First-principles data

Crystal & Space group & Case & Theory & Remark & Result \\
\hline
Ti$_2$CN & I4$_1$/amd & Ti-vacancy-assisted migration of Ti-site K, an ordered alloy & PBEsol on r2SCAN geometries & not checked against measurements; the host rearranges differently round the pair and the lone vacancy & solute-vacancy binding energy (positive if they attract) 1.18 eV \\
aqueous reaction with reactants H$_2$O$_2$ and SiH(OH)$_2$(NHSiH$_3$) and products SiH$_3$(NH$_2$) and SiH(OH)$_2$(OOH) & - & undissociated molecules at 1 mol/L in pure water, no explicit solvent & ωB97M-V/SMD//B3LYP-D4 & checked against only a few measurements & Gibbs energy of reaction at 25 °C -13.8 kJ/mol; electronic energy of reaction -9.8 kJ/mol \\
SiH$_3$N(CH$_3$)$_2$ adsorbed on a Ni/Si-terminated NiSi(111) slab already carrying 1.9 dmap per nm² & - & 1.54 nm² cell, dmap: 1-dimethylamino-2-propoxide & rev-vdW-DF2 & an adsorbed state may be short-lived; the layer has a lower arrangement that the search missed & shortest bond from adsorbate N to surface Si 1.96 Å; shortest bond from adsorbate Si to surface Ni 2.31 Å; shortest bond from adsorbate Si to surface Si 2.73 Å; shortest bond from adsorbate H to surface Ni 1.54 Å; C-N bond length within the adsorbate 1.49 Å; N-Si bond length within the adsorbate 1.88 Å \\
B1 MgO & - & Na-Na pair (Na$_{\mathrm{Mg}}$–Na$_{\mathrm{Mg}}$), charge -1, spin 1/2, about C2v symmetry & DD-PBE0 on HSE06 geometries & HSE06, which gave the structure, may spread the hole too far & net spin on all the Mg atoms -0.02 electrons; net spin on all the Na atoms 0.01 electrons; net spin on all the O atoms 1.01 electrons \\
amorphous Al$_2$O$_3$ film on amorphous InGaZnO$_4$ & - & Al atom (bonded to 3 O at 1.70 to 1.78 Å and 1 F at 1.76 Å; bonded to the added F; 2.0 Å into the amorphous Al2O3 from the interface) at an O vacancy with added H and F (charge +2; 0.1 Å into the amorphous Al2O3 from the interface) in a stack & HSE06 ΔSCF & atoms' shifts narrowly missed their lab check; one small model of the interface; includes a wider rearrangement of the stack; the frozen core made Al's shifts 12% off in test molecules & core-level Al 2p binding-energy shift (relative to the same atom without the defect) 0.82 eV \\
4H-SiC & - & C-Cl pair (C$_{\mathrm{Si}}$–Cl$_{\mathrm{C}}$), in its lowest form at each charge & DFT-r2SCAN & not checked against measurements & relaxation volume (charge +3, Fermi level at the valence band top) 2.3 Å³; relaxation volume (charge +3, Fermi level at the conduction band bottom) 3.4 Å³; slope of the formation energy with tensile biaxial strain in the (001) plane (charge +3, Fermi level at the valence band top) -212 meV/%; slope of the formation energy with tensile strain under uniaxial stress along [100] (charge +3, Fermi level at the valence band top, minimum over orientations) -119 meV/%; slope of the formation energy with tensile strain under uniaxial stress along [100] (charge +3, Fermi level at the valence band top, maximum over orientations) -15 meV/% \\
pristine (-111) facet of m-HfO$_2$ & - & one impact of a neutral 25 eV Xe atom, incident along the normal, on a line that passes 0.80 Å from O 1.2 Å below the top and 1.59 Å from Hf 1.2 Å below the top, slab at 0 K, depths below the host's highest atom, negative above it & r2SCAN molecular dynamics & one trajectory, not a mean & distance from the projectile to its nearest atom (at 1.3 fs) 4.08 Å; distance from the projectile to its nearest atom (at 11.6 fs) 3.58 Å; distance from the projectile to its nearest atom (at 22.3 fs) 3.11 Å; distance from the projectile to its nearest atom (at 33 fs) 2.74 Å; distance from the projectile to its nearest atom (at 43.9 fs) 2.28 Å; distance from the projectile to its nearest atom (at 58 fs) 2.12 Å \\
oxygen-vacancy–sulfur complex near the interface of an amorphous HfO$_2$ film on amorphous InGaZn$_4$O$_7$ & - & 0.2 Å into the amorphous HfO2 from interface 1 & DFT-HSE06 & one site in one model; the defect moves or rebonds away from this site; its depth differs with its charge; this method missed its lab check & isotropic S-33 hyperfine coupling of the atom with the most spin (charge state +5) 19.2 MHz \\